Calculated properties

hybrid DFT (HSE06) run on KNa2Cu3P2 (potassium sodium copper phosphide) [R-3m], Vac_P⁰ defect, 32-atom cell, from the pure elements (remark: doubtful: it includes the strain energy of another functional's geometry) finished: formation energy = 3.35 eV
DFT (PBEsol) run on CsGaSe2 (cesium gallium selenide) [C2], Vac_Cs⁰ defect, 32-atom cell, from the pure elements finished: formation energy = 3.57 eV
DFT (PBEsol) run on iridium dioxide [P42/mnm], Vac_O⁰ defect, 24-atom cell, Ir-rich finished: formation energy = 2.25 eV
DFT (r2SCAN) run on Hf2TiCrN4 (hafnium titanium chromium nitride) [I-4m2], Vac_Cr⁰ defect, 32-atom cell, from the pure elements (remark: doubtful) finished: formation energy = -0.42 eV
DFT (PBEsol) run on Zr2Sn intermetallic [I4/mmm], Vac_Sn⁰ defect, 27-atom cell, Sn-rich finished: formation energy = 3.00 eV
DFT (PBEsol) run on Tl2SeBr6 [I4/m], neutral Se vacancy, 36-atom cell, from the pure elements finished: formation energy = 2.41 eV
hybrid DFT (HSE06) run on NbTi3O8 (niobium titanium oxide) [Cm], Vac_O⁰ defect (site 6 of 8), 36-atom cell, from the pure elements (remark: doubtful: it includes the strain energy of another functional's geometry) finished: formation energy = 5.61 eV
OFR2 run on Tl2SeCl2Br4 [I4/m], neutral Br-on-Cl antisite, 36-atom cell, from the pure elements (remark: doubtful: it includes the strain energy of another functional's geometry) finished: formation energy = 0.17 eV
DFT (PBEsol) run on Zn3Al intermetallic [I4/mmm], Vac_Al⁰ defect, 32-atom cell, Zn-rich finished: formation energy = 0.66 eV
DFT (r2SCAN) run on TaNiSi [P-62m], neutral Ta vacancy, 27-atom cell, from the pure elements finished: formation energy = 1.40 eV
DFT (r2SCAN) run on GaAl3P2As2 [Cmm2], Vac_P⁰ defect, 32-atom cell, from the pure elements finished: formation energy = 4.50 eV
BEEF-vdW run on FeNi6Ge (iron nickel germanide) [P4/mmm], Vac_Ge⁰ defect, 32-atom cell, from the pure elements (remark: doubtful: it includes the strain energy of another functional's geometry) finished: formation energy = 2.06 eV
DFT (LDA) run on Y6RhZn intermetallic [C2/m], Vac_Rh⁰ defect, 32-atom cell, from the pure elements (remark: doubtful: it includes the strain energy of another functional's geometry) finished: formation energy = 2.25 eV
DFT (r2SCAN) run on Mn6FeGaN2 (manganese iron gallium nitride) [Fm-3m], Ga_Fe⁰ defect, 40-atom cell, from the pure elements finished: formation energy = -0.88 eV
hybrid DFT (HSE06) run on La2RhAu3Zn4 [P-4m2], neutral Rh-on-Au antisite (5-fold site), 30-atom cell, from the pure elements (remark: doubtful: it includes the strain energy of another functional's geometry) finished: formation energy = -0.23 eV
r2SCAN+D3(BJ) run on HfTaS2Te2 [P3m1], Vac_S⁰ defect (next to 3 Ta), 24-atom cell, from the pure elements finished: formation energy = 3.05 eV
hybrid DFT (HSE06) run on Ba3Sr2Al5Sn intermetallic [P-6m2], Vac_Sr⁰ defect, 33-atom cell, from the pure elements (remark: doubtful: it includes the strain energy of another functional's geometry) finished: formation energy = 1.36 eV
r2SCAN+D3(BJ)+SOC run on SiSn [P3m1], Vac_Sn⁰ defect (site 3 of 4), 32-atom cell, Sn-rich (remark: doubtful: it includes the strain energy of another functional's geometry) finished: formation energy = 2.36 eV
MACE-MPA-0 (machine-learned potential) run on Mo2STe3 [P-6m2], Vac_Mo⁰ defect (site 2 of 3), 36-atom cell, from the pure elements (remark: doubtful: it includes the strain energy of another functional's geometry) finished: formation energy = 1.88 eV
DFT (PBEsol) run on Sr2Ag3In6 intermetallic [P31m], Vac_In⁰ defect (10-fold site), 33-atom cell, from the pure elements finished: formation energy = 1.14 eV
DFT (r2SCAN) run on SrLaPSe [R3m], La_Sr⁰ defect, 28-atom cell, from the pure elements (remark: doubtful) finished: formation energy = -0.43 eV
DFT (PBEsol) run on ScIrCoB2 (scandium iridium cobalt boride) [I-4m2], Vac_Sc⁰ defect, 25-atom cell, from the pure elements finished: formation energy = 4.56 eV
hybrid DFT (HSE06) run on Sn8Ge2S9Se [P1], S_Sn⁰ defect (site 5 of 8), 40-atom cell, from the pure elements (remark: doubtful: it includes the strain energy of another functional's geometry) finished: formation energy = 1.60 eV
DFT (PBEsol) run on Mn5Co3 intermetallic [Cmmm], Vac_Mn⁰ defect (site 2 of 3), 32-atom cell, Co-rich (remark: doubtful: the cells may be in different spin or electronic states, so their differences needn't come from the stated change) finished: formation energy = 1.11 eV